DFT results

formula; space group; method; remark; result
Co2AlGe; P4/mmm, #123; SevenNet-0 (machine-learned potential); without LO-TO splitting; highest zone-center phonon 306 cm-1
CdAs2; I4122; r2SCAN+rVV10; -; calculated smallest direct gap 1.114 eV